Q: What does RPBE on rescaled PBEsol geometries give for the solute Co on the (0001) surface of hexagonal Ru in P63/mmc (Co adsorbed in an hcp hollow on the terrace, one atom per 8.1 Å of close-packed B-type step ({111}-like microfacet), unreconstructed stepped (01-19) surface, alternating A- and B-type steps, average terrace width 10.5 Å)?
A: The magnetic moment of Co is 1.7 μB.

Task: estimate the DFT-r2SCAN result for the Hf_Al-Zr_Al complex in AlN (charge-state-specific ground-state geometry) (remark: its two charges lie on unlike sites or axes; not checked against measurements).
Answer: transition level above valence band (+1/0) 3.59 eV, pressure coefficient of the transition level's height above the valence band (+1/0) -1 meV/GPa and pressure coefficient of the transition level's depth below the conduction band (+1/0) 43 meV/GPa

Task: estimate the DFT-r2SCAN result for the N_i-Va_Hf complex in tetragonal Al3Hf in I4/mmm (D0_22 structure) (remark: not checked against measurements).
Answer: formation energy relative to that of N's most stable site (extreme Al-rich limit, where a native defect costs no energy) 0.15 eV, formation energy relative to that of N's most stable site (extreme Hf-rich limit, where a native defect costs no energy) 2.58 eV and formation energy relative to that of N's most stable site (chemical potentials midway between their two extremes) 1.36 eV

Q: What does transition-state theory on r²SCAN+rVV10 give for the reaction Al-N + H2 → Al-H + H-N of one molecule with one Al-N bond in amorphous-phase Al3O3N (for cleavage of one typical Al–N bond of length 1.89 Å, Al center bound to 1 O and 3 N, departing N bound to 4 Al, angles at N of 82°, 88° and 114° to the bond) (remark: not checked against measurements; a learned potential made the glass; other bonds change too; rough, as the saddle's unstable mode wasn't resolved; the attacked bond doesn't fully break; no tunnelling or back reaction)?
A: The log10 of the prefactor in s⁻¹ (including the zero-point term, 25 °C) is 14.3, the log10 of the prefactor in s⁻¹ (including the zero-point term, 400 °C) is 13.5 and the log10 of the prefactor in s⁻¹ (including the zero-point term, 900 °C) is 13.2.

Q: What does r²SCAN+rVV10 give for ferroelectric orthorhombic (Pca2_1) Hf0.5Zr0.5O2(001) sandwiched between short-circuited Si-terminated CoSi2(001) electrodes (8 cation planes thick, ordered alloy, fluorite-type CoSi2 strained to fit the film, abrupt single-domain model, polarization counted from cubic fluorite, with 1/2 O added and 1/2 H added for each outermost cation at its top interface, polarized away from the top interface) (remark: not checked against measurements; the electrode is strained by up to 5.1%; an electrode reconstructed)?
A: The shift of the top interface's electron barrier from the stoichiometric interface's is 0.88 eV.

Task: estimate the DFT-r2SCAN result for F on O's site next to La on Hf's site in HfO2 in Pca21 (in its lowest form at each charge) (remark: not checked against measurements).
Answer: relaxation volume (charge 0) 13.8 Å³, slope of the formation energy with tensile biaxial strain in the (001) plane (charge 0) -261 meV/% and slope of the formation energy with tensile strain under uniaxial stress along [100] (charge 0) -80 meV/%

Task: estimate the r²SCAN+rVV10 result for the reaction Si-O + H2S → Si-SH + H-O of one molecule with one Si-O bond in Si32P4O74 model of phosphosilicate glass with one phosphorus atom per eight silicon atoms (one representative site, d(Si–O) = 1.62 Å, ∠Si–O–Si = 141°, attacked Si bound to 4 O, leaving O to 2 Si) (remark: not checked against measurements; the glass is a bond-switching model).
Answer: energy of the molecule beside the bond before it reacts (relative to the free gas and the empty glass) 0.41 eV

Q: What does r²SCAN with HSE06 band edges give for Ta on Ga's site in Ga3AlP4 in P-43m (an ordered alloy) (remark: spin-orbit coupling matters here, and is left out; less sure for a partly filled d or f shell)?
A: The transition level above valence band (+2/+1) is 0.45 eV, the transition level below conduction band (+2/+1) is 1.84 eV, the transition level above valence band (+1/0) is 1.01 eV and the transition level below conduction band (+1/0) is 1.27 eV.

Q: What does r²SCAN+rVV10 give for the reaction Hf-O + NH3 → Hf-NH2 + H-O of one molecule with one Hf-O bond in amorphous-phase HfAl2O5 (reaction product at a typical 2 Å bond, attacked Hf 7-fold coordinated by O, leaving O bound to 1 Al and 2 Hf at 103° and 121° to the bond) (remark: a learned potential made the glass; other bonds change too; the attacked bond doesn't fully break)?
A: The distance from the attacked Hf to the leaving O is 2.15 Å, the distance from the attacked Hf to the molecule's N is 2.15 Å, the distance from the molecule's N to the transferred H is 2.84 Å and the distance from the leaving O to the transferred H is 1.01 Å.

Task: estimate the DFT-r2SCAN result for Be on B's site next to C on B's site in BN in F-43m (charge 0, atom: C with 4 N at 1.46 to 1.52 Å, part of the defect).
Answer: Bader charge of C (ground state) 1.18 e

Task: estimate the transition-state theory on RPBE//r²SCAN+rVV10 result for the reaction O-H* + O-Ti(OMe)3* → (O)2Ti(OMe)2* + MeOH (later ligand exchange; following O-H* + Ti(OMe)4 → O-Ti(OMe)3* + MeOH; the grafted Ti is bonded to one O and one OH of the surface) on anatase TiO2(001) surface hydroxylated with 4.7 singly coordinated (terminal) OH per nm² (1.28 nm² surface cell) (remark: r2SCAN+rVV10 missed its lab check on barriers; may be largely strain).
Answer: log10 of the rate constant of crossing the barrier in s⁻¹ (100 °C) -0.9, log10 of the rate constant of crossing the barrier in s⁻¹ (200 °C) 1.7, log10 of the rate constant of crossing the barrier in s⁻¹ (300 °C) 3.5 and log10 of the rate constant of crossing the barrier in s⁻¹ (400 °C) 4.7

Q: What does DD-PBE0 on HSE06 geometries give for the N_O-O_N complex in sinoite (N2OSi2) (charge -1, spin 1/2, about C1 symmetry, nucleus: Si with 1 O at 1.61 Å and 2 N at 1.75 Å, with the most spin) (remark: this charge is never the stable one; the isotropic part lacks core polarization)?
A: The isotropic ²⁹Si hyperfine coupling a is -962 MHz and the axial ²⁹Si hyperfine coupling b (A∥ = a + 2b) is -60.7 MHz.

Task: estimate the rev-vdW-DF2//r²SCAN+rVV10 result for the reaction Si-H* + Al(acac)3 → Si-Al(acac)2* + Hacac (ligand exchange on a hydrogen-ended surface) on Si(100)-(2×1), with one H on each dimer atom (1.18 nm² cell) (remark: not checked against measurements; includes a rearrangement after desorption).
Answer: desorption energy of the gaseous product -0.23 eV

Task: estimate the r²SCAN+rVV10 result for the band of the Hf-Cl stretch of Cl bonded to Hf (mixed with the In-O stretch of O bonded to Hf and two In; the higher in wavenumber of 2 such; one mode per cell) at the reacting site after the step HfCl4 → HfCl3* + Cl* on clean bixbyite-type In2O3(111) surface (cell area 1.8 nm²) (remark: such values missed their lab check in r2SCAN+rVV10; the product may have lower forms).
Answer: harmonic wavenumber 386 cm-1

Q: What does rev-vdW-DF2 give for the band of the O-H stretch of weakly hydrogen-bonded OH bonded to Hf and Si (one mode per cell) at the reacting site after the step O-Hf(OMe)3* + H2S → O-Hf(OMe)2(SH)* + MeOH (earlier: Hf(OMe)4 monomer binds at O-H and loses OMe as MeOH) on Q³ α-cristobalite SiO2(101) surface (4.9 SiOH nm⁻²) (cell area 1.6 nm²) (remark: such values missed their lab check in r2SCAN+rVV10; the product may have lower forms)?
A: The harmonic wavenumber is 3468 cm-1.

Q: What does DFT-HSE06 give for the C_N-Si_N complex in beta-N4Si3 (charge -1, spin 1/2, on the N site with 3 Si at a mean 1.73 Å and the N site with 3 Si at a mean 1.73 Å, about C1 symmetry, nucleus: Si with 4 N at 1.69 to 1.74 Å, 3.05 Å from the atom with the most spin) (remark: this charge is never the stable one; the isotropic part lacks core polarization)?
A: The principal ²⁹Si hyperfine value (smallest in size) is -48.2 MHz, the principal ²⁹Si hyperfine value (middle in size) is -48.4 MHz and the principal ²⁹Si hyperfine value (largest in size) is -55.2 MHz.

Q: What does rev-vdW-DF2 give for the band of the bend of OH bonded to two Zn (one mode per cell) at the reacting site after the step O-H* + O-MoO2Cl* → (O)2MoO2* + HCl (earlier: MoO2Cl2 binds at O-H and loses Cl as HCl) on amorphous InGaZnO4 surface with 6.9 OH groups per nm² (cell area 1.2 nm²) (remark: not checked against measurements; one small patch, and a learned potential made the glass; the product may have lower forms)?
A: The infrared intensity (per cell, field normal to the surface) is 4.3 km/mol.

Q: What does RPBE give for Ti diffusion in fcc Ir (bulk) (remark: the same calculation in r2SCAN missed its lab check)?
A: The energy of the substitutional Ti above the most stable state of Ti there is 0.00 eV and the energy of the pair of substitutional Ti and a vacancy on Ir sites above the most stable state of Ti there is 1.50 eV.

Task: estimate the optB88-vdW//rev-vdW-DF2 result for Cl elimination from adsorbed Si2Cl6 to adsorbed SiCl2SiCl3 on Si-terminated PtSi(011) (lattice axes b < a < c) carrying 17.7 Pt/nm² (surface cell area 1.58 nm²) (remark: the same calculation in rev-vdW-DF2 missed its lab check on clean surfaces' barriers).
Answer: activation barrier from the adsorbed reactant 0.15 eV and energy of the transition state relative to the gas-phase reactant -0.78 eV

Task: estimate the HSE06 on r²SCAN+rVV10 geometries result for La,V-codoped polar orthorhombic ZrO2 (Pca2₁) with 3.12% La and 3.12% V on the cation sites (stress-free boundary conditions, one quasirandom Zr30LaVO64 simulation cell, whole-cell polarization switching that swaps polar and spacer layers) (remark: not checked against measurements).
Answer: switching barrier 23.3 meV per formula unit

Q: What does r²SCAN+rVV10 give for a free-standing (010) film of 6 cation layers cut from non-polar orthorhombic (Pbcn) ZrO2 (indexed on a 5.0 × 5.6 × 5.2 Å cell, with 2 H2O taken up on each face per 26 Å² cell) (remark: not checked against measurements; the Pbcn crystal isn't quite a minimum; it may have no barrier to the lower form; only metastable)?
A: The change from the bulk in the spacing between cation layers 1 and 2 (counted from the surface, mean of both faces) is 1.8 %, the change from the bulk in the spacing between cation layers 2 and 3 (counted from the surface, mean of both faces) is 1.0 % and the change from the bulk in the spacing between cation layers 3 and 4 (counted from the surface, mean of both faces) is 0.9 %.

Q: What does DFT-HSE06 give for a single H trapped at an O vacancy in amorphous In–Al–O with an In:Al cation ratio of 2:1 (E_F at the conduction band edge, referenced to half the total energies of O2 and H2) (remark: a learned potential made the glass; not checked against measurements; some of its traps are shallow in r2SCAN, and may ionise in a larger cell; at some sites another trap is over 1 eV lower)?
A: The standard deviation over sites of the formation energy (charge -1) is 0.77 eV.

Task: estimate the optB88-vdW//rev-vdW-DF2 result for CHCHCHCHC adsorbed on Si-terminated HfSi(210) (axes b < c < a) (remark: the same calculation in rev-vdW-DF2 missed its lab check).
Answer: formation energy (against CH4(g) and H2(g)) 5.02 eV

Task: estimate the RPBE + harmonic transition-state theory on rescaled r²SCAN geometries and vibrations result for Br_i diffusion in cubic Al in Fm-3m (HBr and H2 partial pressures of 1 bar each, dilute-solution approximation, compound formation neglected) (remark: not checked against measurements; the small cell strains the interstitial, raising its energy; the small cell strains the saddle, raising its energy; the barrier differs much at the rougher settings that chose the path).
Answer: log10 of the permeability in atoms/(m s) (100 °C) -53.9, log10 of the permeability in atoms/(m s) (400 °C) -22.0 and log10 of the permeability in atoms/(m s) (800 °C) -7.2

Task: estimate the r²SCAN on r²SCAN+rVV10 geometries result for an O atom (in CO; bonded to C) of the adsorbed product of the step CoCp(CO)2 → Co(C5H5)(CO)* + CO* on pristine Pd(111) (coverage 0.95 × 10¹⁴ cm⁻²) (remark: may be in another magnetic state; the product may have lower forms).
Answer: Bader charge of O (ground state) -1.12 e, Bader charge of O (with the core hole, counting its charge) -0.73 e and adsorbate's gain of Bader electrons with the core hole (which overstates the charge transfer) 0.89

Task: estimate the PBEsol ΔSCF on r²SCAN+rVV10 geometries result for a C atom (in C8H13Pt; bonded to H and 2 C, and to 3 Mo of the surface; one of 2 alike) of the adsorbed product of the step Pt(MeCp)Me3 → Pt(MeCp)Me2* + Me* on pristine Mo(110) (coverage 0.89 × 10¹⁴ cm⁻²) (remark: not checked against measurements; the product may have lower forms).
Answer: core-level C 1s binding-energy shift (relative to C bonded to H, 2 C and Pt in gaseous Pt(MeCp)Me3, C-C 1.43 Å, C-Pt 2.33 Å, after adding the adsorbate-free surface's work function) -0.87 eV

Q: What does DFT-r2SCAN give for an O atom (bonded to 1 In and 3 Zn; 2.81 Å from the defect) at interstitial H (charge -1; as H on metal; nearest metals Zn at 1.6 Å, Zn at 1.8 Å, Zn at 2.2 Å, Zn at 3.3 Å and Zn at 3.3 Å) in amorphous In-Zn mixed oxide with a molar In-to-Zn ratio of 1:5 (remark: not checked against measurements; a learned potential made the glass; usually not the lowest form at this charge; includes a lasting rearrangement of the glass; without the cell's charged background, about 0.2 eV higher per unit of positive charge; with the core hole its sign may differ)?
A: The initial-state O 1s binding-energy shift (relative to its element's mean in the defect-free film) is -0.25 eV and the initial-state O 1s binding-energy shift (relative to the same atom without the defect) is -0.27 eV.

Task: estimate the G0W0@ωB97X-D3(BJ)//ωB97X-D3(BJ) result for gaseous SiH2(py) (name: dihydrido(pyridine)silicon).
Answer: binding energy of occupied level 7 (counted from the highest, with levels of like energy grouped) 14.3 eV, binding energy of occupied level 8 (counted from the highest, with levels of like energy grouped) 14.9 eV, binding energy of occupied level 9 (counted from the highest, with levels of like energy grouped) 15.9 eV, binding energy of occupied level 10 (counted from the highest, with levels of like energy grouped) 16.6 eV, binding energy of occupied level 11 (counted from the highest, with levels of like energy grouped) 17.0 eV and binding energy of occupied level 12 (counted from the highest, with levels of like energy grouped) 17.2 eV

Q: What does B3LYP-D4/C-PCM give for the first transition state in the aqueous cleavage of the Si-O bond of Si(OH)2F-OSi(OH)3 (a cluster model of SiO2) by F⁻ (no further explicit waters, etchant at 1 mol/L, associative path; at this point: Si-F forms)?
A: The Si-O distance (bond to the leaving group) is 1.629 Å, the magnitude of the imaginary frequency is 192 cm-1, the Si-F distance (forming bond) is 2.305 Å and the angle between the forming bond and the bond to the leaving group is 86 degrees.

Q: What does DD-r²SCAN give for interstitial vanadium diffusion in hexagonal GeO2 (path: the lowest for long-range travel along one line, charge +2) (remark: a rival form or path lies close; not checked against measurements)?
A: The migration volume (positive if pressure raises the barrier) is -2.0 Å³.

Task: estimate the optB88-vdW//rev-vdW-DF2 result for the net deposition reaction WOCl4 (g) + 1⁄2 CH3CH(CH3)OH (g) -> W (s) + 3⁄2 CO (g) + 4 HCl (g) (remark: this method missed its lab check, putting depositions too far uphill).
Answer: electronic reaction energy 4.60 eV, reaction free energy with each gas at 1 bar (200 °C) 1.45 eV, reaction free energy with each gas at 1 bar (300 °C) 0.90 eV and reaction free energy with each gas at 1 bar (400 °C) 0.34 eV

Task: estimate the r²SCAN+rVV10 result for wurtzite AlN in which Ti replaces 8.33% of the cations and C replaces 8.33% of the anions (cell relaxed to zero stress, single Al44Ti4C4N44 SQS, lowest-energy polarization inversion path found with no imposed uniformity, 48 f.u.) (remark: not checked against measurements).
Answer: switching barrier 84.1 meV per formula unit